First-principles data

| Compound | Case | Functional | Remark | Shortest nonbonded distance from adsorbate H to surface H [Å] | Largest change in Ni-C bond length on adsorption [Å] |
|---|---|---|---|---|---|
| NiCp2 adsorbed on α-cristobalite SiO2(101) with 2.4 OSiMe3 and 2.4 OH per nm² | molecularly adsorbed at 0.61 per nm² | r²SCAN+rVV10 | one of several forms of this termination; at best metastable, as a reacted form is lower in r2SCAN+rVV10 | 2.24 | 0.014 |